According to r2SCAN, orthorhombic SrIrSn2 (Cmcm) has an abs(CQ) for Ir of 193 MHz and a maximum iridium nuclear quadrupole resonance (NQR) frequency of 96.8 MHz.

According to r2SCAN, monoclinic La4GeBi (P21/m) has an abs(CQ) for Bi of 221 MHz and a maximum bismuth nuclear quadrupole resonance (NQR) frequency of 36.6 MHz.

According to r2SCAN, CuAuGa (I4mm) has an abs(CQ) for Au of 266 MHz and a maximum gold nuclear quadrupole resonance (NQR) frequency of 133 MHz.

According to r2SCAN, tetragonal Ba2AuAl4Ge3 (P-4m2) has an abs(CQ) for Au of 324 MHz and a maximum gold nuclear quadrupole resonance (NQR) frequency of 162 MHz.

At the r2SCAN+rVV10 level, orthorhombic Cs2HgZrSe4 (Fddd) shows an abs(CQ) for Hg of 133 MHz and a maximum mercury nuclear quadrupole resonance (NQR) frequency of 66.7 MHz.

According to r2SCAN, tetragonal La2IrPdC (P4/mmm) has an abs(CQ) for Ir of 1551 MHz and a maximum iridium nuclear quadrupole resonance (NQR) frequency of 776 MHz.

According to r2SCAN+rVV10, tetragonal SrAu2Se2 (I41/amd) has an abs(CQ) for Au of 557 MHz and a maximum gold nuclear quadrupole resonance (NQR) frequency of 283 MHz.

At the r2SCAN+rVV10 level, Ba2Pt3AuSb4 (P-4m2) shows an abs(CQ) for Au of 92.1 MHz and a maximum gold nuclear quadrupole resonance (NQR) frequency of 46.1 MHz.

At the r2SCAN level, monoclinic AuIrS2 (P2/c) shows an abs(CQ) for Ir of 271 MHz and a maximum iridium nuclear quadrupole resonance (NQR) frequency of 138 MHz.

According to r2SCAN+rVV10, orthorhombic SrAu2SiSe4 (I222) has an abs(CQ) for Au of 522 MHz, a maximum gold nuclear quadrupole resonance (NQR) frequency of 261 MHz, a Vzz(Si) of 0.33 ×10²¹ V/m² and an electric field gradient asymmetry η at the silicon nucleus of 0.58.

According to r2SCAN, tetragonal LaIrAl3 (I4mm) has an abs(CQ) for Ir of 15.3 MHz and a maximum iridium nuclear quadrupole resonance (NQR) frequency of 7.67 MHz.

According to r2SCAN, trigonal RbIrPbH6 (P3m1) has an abs(CQ) for Ir of 157 MHz, a maximum iridium nuclear quadrupole resonance (NQR) frequency of 78.5 MHz, a Vzz(Pb) of 6.33 ×10²¹ V/m² and an electric field gradient asymmetry η at the lead nucleus of 0.00.

At the r2SCAN level, tetragonal Ca2AuIn7 (P-4m2) shows an abs(CQ) for Au of 163 MHz and a maximum gold nuclear quadrupole resonance (NQR) frequency of 81.4 MHz.

At the r2SCAN level, hexagonal Mg3AuAl3Si2 (P-62m) shows an abs(CQ) for Au of 30.7 MHz and a maximum gold nuclear quadrupole resonance (NQR) frequency of 15.4 MHz.

According to r2SCAN, hexagonal BaAuGa (P63/mmc) has an abs(CQ) for Au of 433 MHz, a maximum gold nuclear quadrupole resonance (NQR) frequency of 217 MHz, a Vzz(Ga) of 5.27 ×10²¹ V/m², an abs(CQ) for Ga of 21.8 MHz and a maximum gallium nuclear quadrupole resonance (NQR) frequency of 10.9 MHz.

According to r2SCAN+rVV10, orthorhombic BaAu2As4 (Fddd) has an abs(CQ) for Au of 836 MHz and a maximum gold nuclear quadrupole resonance (NQR) frequency of 418 MHz.

At the r2SCAN level, tetragonal BaAuSn2Ge (I4mm) shows an abs(CQ) for Au of 75.4 MHz and a maximum gold nuclear quadrupole resonance (NQR) frequency of 37.7 MHz.

At the r2SCAN level, hexagonal CaAuSi (P-6m2) shows an abs(CQ) for Au of 561 MHz and a maximum gold nuclear quadrupole resonance (NQR) frequency of 281 MHz.

According to r2SCAN+rVV10, rhombohedral SrCaCuAl (R3m) has an abs(CQ) for Ca of 0.777 MHz, a maximum calcium nuclear quadrupole resonance (NQR) frequency of 0.166 MHz, a Vzz(Cu) of 4.88 ×10²¹ V/m², an electric field gradient asymmetry η at the copper nucleus of 0.00, an abs(CQ) for Cu of 25.9 MHz and a maximum copper nuclear quadrupole resonance (NQR) frequency of 13.0 MHz.

According to r2SCAN, tetragonal LaOs4B4 (P42/n) has an abs(CQ) for Os of 338 MHz, a maximum osmium nuclear quadrupole resonance (NQR) frequency of 189 MHz and an electric field gradient asymmetry η at the boron nucleus of 0.50.

At the r2SCAN level, monoclinic Ba8PdGa2 (C2/m) shows an abs(CQ) for Ga of 17.6 MHz and a maximum gallium nuclear quadrupole resonance (NQR) frequency of 9.58 MHz.

According to r2SCAN, cubic Ba3Ir4Ge4 (I-43m) has an abs(CQ) for Ir of 52.4 MHz and a maximum iridium nuclear quadrupole resonance (NQR) frequency of 26.2 MHz.

At the r2SCAN level, tetragonal Nb2Ir2Au (P4/mbm) shows an abs(CQ) for Ir of 31.2 MHz, a maximum iridium nuclear quadrupole resonance (NQR) frequency of 15.7 MHz, a Vzz(Au) of 12.9 ×10²¹ V/m², an electric field gradient asymmetry η at the gold nucleus of 0.00, an abs(CQ) for Au of 171 MHz and a maximum gold nuclear quadrupole resonance (NQR) frequency of 85.3 MHz.

At the r2SCAN level, trigonal NaCeAu2P2 (P-3m1) shows an abs(CQ) for Au of 675 MHz and a maximum gold nuclear quadrupole resonance (NQR) frequency of 337 MHz.

At the r2SCAN level, Sc2IrPd (P4/mmm) shows an abs(CQ) for Ir of 195 MHz and a maximum iridium nuclear quadrupole resonance (NQR) frequency of 97.4 MHz.

According to r2SCAN, orthorhombic NbMoIrPt (Pmmm) has an abs(CQ) for Mo of 1.22 MHz, a maximum molybdenum nuclear quadrupole resonance (NQR) frequency of 0.356 MHz, a Vzz(Ir) of -6.00 ×10²¹ V/m², an electric field gradient asymmetry η at the iridium nucleus of 0.20, an abs(CQ) for Ir of 118 MHz and a maximum iridium nuclear quadrupole resonance (NQR) frequency of 59.6 MHz.

According to r2SCAN+rVV10, monoclinic RbHgPdCl5 (C2/c) has an abs(CQ) for Hg of 250 MHz and a maximum mercury nuclear quadrupole resonance (NQR) frequency of 136 MHz.

At the r2SCAN+rVV10 level, orthorhombic BaAuAs2 (Cmcm) shows an abs(CQ) for Au of 50.1 MHz and a maximum gold nuclear quadrupole resonance (NQR) frequency of 25.2 MHz.

At the r2SCAN level, NaNiUS4 (P21/m) shows an abs(CQ) for Ni of 24.4 MHz and a maximum nickel nuclear quadrupole resonance (NQR) frequency of 12.8 MHz.

According to r2SCAN, hexagonal Ca3Au2Pb3 (P-62m) has an abs(CQ) for Au of 429 MHz, a maximum gold nuclear quadrupole resonance (NQR) frequency of 214 MHz and an electric field gradient asymmetry η at the lead nucleus of 0.12.

At the r2SCAN+U level, triclinic CuMnIrO6 (P-1) shows an abs(CQ) for Ir of 190 MHz and a maximum iridium nuclear quadrupole resonance (NQR) frequency of 99.2 MHz.

At the r2SCAN level, monoclinic SrIrF6·2H2O (P21/c) shows an abs(CQ) for Ir of 849 MHz and a maximum iridium nuclear quadrupole resonance (NQR) frequency of 424 MHz.